Calculated properties

MS2 gives HfTiAuCu in P4mm a N(E) within ~0.2 eV of EF of 0.543 states/eV per atom and a mean Fermi speed of 4.050 10⁵ m/s.
PBEsol gives Hg2Zn3Se5 in R3m (remark: doubtful: two programs disagree under PBEsol) an isotropic average of the lattice thermal conductivity tensor at 300 K of 1.096 W m⁻¹ K⁻¹, a basal-plane (⊥ c) lattice thermal conductivity at T = 300 K of 1.456 W m⁻¹ K⁻¹ and an average lattice thermal conductivity of the isotopically pure crystal at 300 K of 1.120 W m⁻¹ K⁻¹.
r2SCAN predicts that TiIrCoIn in F-43m has a density of 11.38 g/cm3, an average distance from each atom to its closest neighbor of 2.697 angstrom, a unit-cell edge length a of 6.228 angstrom and an average Ti-site bond length (8 nearest neighbors) of 2.697 angstrom.
r2SCAN+SOC gives Cd3ZnSe3Te in Pm an E_f of -0.72 eV atom⁻¹.